{"formula": "[WO(C2H3O2)(OH)2(H2O)2] in water", "case": "distorted octahedral, doublet, ligand bound by 1 carboxyl O; ligand, in any protonation state: acetate", "xc": "ωB97M-V/SMD//B3LYP-D4 with no outer waters", "Wiberg bond order from W to the ligand's carboxyl O": 0.46, "Wiberg bond order from W to oxo": 1.79, "lowest Wiberg bond order from W to hydroxide": 0.75, "highest Wiberg bond order from W to hydroxide": 0.78, "lowest Wiberg bond order from W to water": 0.19, "highest Wiberg bond order from W to water": 0.36}